formula  space group  case  theory  remark  result
amorphous In-Zn oxide (In:Zn = 1:1)  -  In atom (neighbours O at 2.03, 2.09, 2.12, 2.18 and 2.32 Å; nearest metal Zn at 3.11 Å; 3.28 Å from the defect) at interstitial H (charge 0; as H on metal; nearest metals Zn at 1.7 Å, Zn at 1.8 Å, In at 2.4 Å, Zn at 3.2 Å and In at 3.3 Å)  HSE06 on r2SCAN geometries  a learned potential made the glass; the structure isn't a minimum in HSE06; this method's Ga and In couplings were 30 to 70% too small in two measured radicals; the isotropic part lacks core polarization; this form is never the stable one in HSE06  isotropic hyperfine constant A$_{iso}$ of ¹¹⁵In -42.2 MHz; smallest-magnitude principal value of the ¹¹⁵In hyperfine tensor -40.9 MHz; ¹¹⁵In HFCC (intermediate-magnitude principal component) -41.8 MHz; ¹¹⁵In hyperfine coupling tensor principal component (largest in magnitude) -43.9 MHz
bcc Mo symmetric tilt Σ9 (114)/[1-10] GB with Ag solute  -  one solute per 0.84 nm² of boundary area  DFT (r2SCAN)  not checked against measurements  E$_{seg}$^FS (substitutional site in bulk Mo → most stable site on either fracture surface, negative = bound) -2.61 eV
4H-SiC  P63mc  interstitial Li, with the pure elements as reservoirs  r2SCAN with HSE06 band edges  a lower state may be missing; not checked against measurements  ΔH$_f$ (E$_F$ = E$_{VBM}$ + E$_g$/2) 1.21 eV; most stable charge state with the Fermi level at midgap 1 e
the aqueous cleavage of the Ti-O bond of Ti(OH)3-OSi(OH)3 (a cluster model of a silicate of Ti) by acid hydrolysis with H3O⁺  -  3 further explicit waters, etchant at 1 mol/L, hydrolysis  ωB97M-V/C-PCM//B3LYP-D4  this method missed its lab check; includes the metal's uptake of water; the metal may hold too few waters; forms with a further bridge, which can be much lower, were left out  reactant-complex free energy at 25 °C, referenced to the free reactants -1.5 kJ/mol; free energy barrier to Ti–O bond breaking measured from the isolated reactants at 25 °C 29.9 kJ/mol; product-complex free energy at 25 °C, referenced to the free reactants 36.3 kJ/mol